{"compound": "HgZn2Se3", "space_group": "Cc", "system": "As substituting for Se (site 2 of 3), 1 in 18", "method": "DFT (LDA)", "remark": "doubtful: it includes the strain energy of another functional's geometry", "substitution energy [eV]": 1.6}
{"compound": "Pd8SnPb3", "space_group": "Pm", "method": "DFT (PBEsol)", "average distance from Sn to its 10 nearest neighbors [Å]": 2.795, "average distance from Pb to its 10 nearest neighbors [Å]": 2.851}
{"compound": "PdPtNi6B4", "space_group": "Amm2", "method": "PET-OMat-S (machine-learned potential)", "atomic volume [Å^3/atom]": 10}
{"compound": "ZrCuGeAs", "space_group": "P4/nmm", "method": "SOGGA", "theoretical Eg [eV]": 0.0}
{"compound": "SrSnF6", "space_group": "R-3", "system": "substitutional Ga on the Sn site, 1 in every 4 substituted", "method": "MACE-MPA-0 (machine-learned potential)", "remark": "doubtful: it relaxed to a cell whose proportions differ from the given one's by over 8%", "substitution energy [eV]": 1.8}
{"compound": "In4PAs2Sb", "space_group": "P-42m", "system": "neutral As-on-Sb antisite, 32-atom supercell, referenced to the pure elements", "method": "hybrid DFT (HSE06)", "remark": "doubtful: it includes the strain energy of another functional's geometry", "energy of formation [eV]": -0.4}
{"compound": "YAlC (110) surface", "space_group": "Cmcm", "system": "slab thickness = 6.5 Å", "method": "hybrid DFT (HSE06)", "near-Fermi-level density of states (DOS, window half-width ≈ 0.2 eV) [states/eV per atom]": 0.172}
{"compound": "RbCrC2O6", "space_group": "R-3", "system": "neutral interstitial C, 40-atom supercell", "method": "r2SCAN+rVV10", "M_tot per cell [μB]": 12, "largest atomic spin magnetic moment [μB]": 2.568}
{"compound": "MgZrRhNi", "space_group": "F-43m", "system": "neutral Zr-on-Mg antisite, 32-atom cell, from the pure elements", "method": "MS0", "energy of formation [eV]": -0.1}
{"compound": "HfZrS3Te", "space_group": "P-3m1", "system": "substitutional Cl on the S site (site 3 of 3), 1 in every 18 substituted", "method": "optB88-vdW", "remark": "doubtful: it includes the strain energy of another functional's geometry", "substitution energy [eV]": -0.1}
{"compound": "CdHg5S2Se4", "space_group": "P1", "method": "BLYP", "remark": "doubtful: it includes the strain energy of another functional's geometry", "ΔEf [eV/atom]": -0.3}
{"compound": "Cd2MgZnSTe3", "space_group": "Cm", "method": "DFT (r2SCAN)", "average distance from Zn to its 4 nearest neighbors [Å]": 2.616, "average distance from Mg to its 4 nearest neighbors [Å]": 2.727}
{"compound": "TiSn3S8", "space_group": "R-3m", "system": "neutral interstitial Sn, 24-atom supercell, referenced to the pure elements", "method": "optB88-vdW", "remark": "doubtful: it includes the strain energy of another functional's geometry", "energy of formation [eV]": -0.7}
{"compound": "ScPb2BiO6", "space_group": "P21/c", "method": "MACE-MPA-0 (machine-learned potential)", "remark": "without LO-TO splitting", "highest phonon wavenumber at q = 0 (without LO–TO splitting) [1/cm]": 625}
{"compound": "Ca2NI", "space_group": "P63/mmc", "system": "substitutional Sr on the Ca site, 1 in every 16 substituted", "method": "DFT (r2SCAN)", "a-axis lattice constant [Å]": 3.818, "c-axis length [Å]": 14.60, "mean distance between the dopant and its 3 nearest neighbours [Å]": 2.611, "ΔV/V (per-atom volumes) [%]": 1.281}
{"compound": "Mo3ReS7Te", "space_group": "Pm", "system": "neutral missing S atom (site 2 of 7), 24-atom supercell, referenced to the pure elements", "method": "hybrid DFT (HSE06)", "remark": "doubtful: it includes the strain energy of another functional's geometry", "energy of formation [eV]": 3.4}
{"compound": "Mn2InTaO6", "space_group": "R3", "system": "neutral Ta-on-In antisite, 40-atom supercell", "method": "hybrid DFT (HSE06)", "theoretical width of the largest electronic gap close to EF [eV]": 2.531, "theoretical energy gap between occupied and unoccupied states [eV]": 0.000, "M_tot per cell [μB]": 2, "largest atomic spin magnetic moment [μB]": 4.559}
{"compound": "Ga3Al4BN8", "space_group": "Cm", "system": "substitutional Sn on the Ga site (site 2 of 2), 1 in every 12 substituted", "method": "r2SCAN+rVV10", "remark": "doubtful: it includes the strain energy of another functional's geometry", "substitution energy [eV]": 3.8}
{"compound": "Ba3Al2Ge2", "space_group": "Immm", "method": "DFT (PBEsol)", "ΔEf [eV/atom]": -0.5}
{"compound": "MnAu5Al", "space_group": "P4/mmm", "method": "DFT (LDA)", "magnetization M [μB per atom]": 0.6}
{"compound": "Ti2Co2Pd (101) surface", "space_group": "P4/mbm", "system": "slab thickness = 9.3 Å", "method": "hybrid DFT (HSE06)", "near-Fermi-level density of states (DOS, window half-width ≈ 0.2 eV) [states/eV per atom]": 0.545}
{"compound": "Cu2HgGeS3Te (010) surface", "space_group": "Cm", "system": "slab thickness = 11.9 Å", "method": "optB88-vdW", "conduction band minimum below the vacuum level [eV]": 5.0}
{"compound": "Ga6N2P3As", "space_group": "P3m1", "system": "neutral P-on-N antisite (site 1 of 2), 36-atom supercell, referenced to the pure elements", "method": "r2SCAN+D3(BJ)-ATM", "energy of formation [eV]": -1.0}
{"compound": "Fe4As4Te3Se", "space_group": "P1", "method": "DFT (r2SCAN)", "atomic volume [Å^3/atom]": 17}